compound & symmetry & case & functional & remark & result \\
\hline
amorphous InGaZnO$_4$ & - & Zn atom (neighbours O at 2.00, 2.09, 2.09 and 2.17 Å; H at 1.71 Å; nearest metal In at 3.01 Å; 1.71 Å from the defect) at an O vacancy holding two H (charge 0; as two H on metals; the missing O was bonded to 2 Ga and 1 Zn; nearest metals Ga at 1.9 Å, Zn at 2.1 Å, Ga at 2.5 Å, Ga at 3.1 Å and Zn at 3.4 Å) & LAK ΔSCF on r²SCAN geometries & not checked against measurements; a learned potential made the glass & core-level Zn 2p binding-energy shift (relative to its element's mean in the defect-free film) -0.04 eV \\
wurtzite zinc(II) oxide & P6$_3$mc, #186 & magnesium substituting for zinc, charge 0, atom: Zn with 4 O at 1.97 to 1.98 Å, 3.2 Å from the defect & PBEsol ΔSCF on r²SCAN geometries & such values missed their lab check, which had only other elements & core-level Zn 2p binding-energy shift (relative to the perfect crystal) 0.02 eV \\
amorphous In-Ga-Zn-O (In:Ga:Zn = 1:1:2) & - & Zn atom (neighbours O at 1.88, 1.88 and 1.97 Å; nearest metal Zn at 2.84 Å; 2.76 Å from the defect) at an O vacancy (charge +2; the missing O was bonded to 1 In and 3 Zn; nearest metals In at 2.1 Å, Zn at 2.3 Å, Zn at 2.5 Å, Zn at 2.8 Å and Ga at 3.4 Å) & LAK ΔSCF on r²SCAN geometries & not checked against measurements; a learned potential made the glass; without the cell's charged background, about 0.2 eV higher per unit of positive charge & core-level Zn 2p binding-energy shift (relative to its element's mean in the defect-free film) 0.66 eV \\